Calculated properties

formula  space group  case  theory  remark  result
aqueous scission of the Si-Si bond in SiHF-Si by OH⁻ together with N(CH₃)₄⁺ on the edge of a 10-atom silicon cage terminated with H, a cluster model of Si (100)  -  associative route in 1 M pre-associated etchant with 3 extra explicit solvent waters  r2SCAN-D4/SMD//B3LYP-D4  this method missed its lab check; rough, as its top isn't a saddle  activation free energy at 25 °C (largest rise from the reactants or any earlier minimum) 28.2 kJ/mol; base-10 logarithm of the per-bond Eyring rate in s⁻¹ at 25 °C and a pre-associated etchant concentration of 1 mol L⁻¹ 7.9
theta-Al₂O₃  C2/m, no. 12  nearest-neighbor V(Al)–Fe(Al) pair, in the energetically most favorable arrangement on its migration route  r2SCAN  a rival form or path lies close; not checked against measurements  V_rel (q = -3, EF = VBM) 6.0 Å³; charge-state -3 relaxation volume, Fermi level pinned to the conduction band edge -15.6 Å³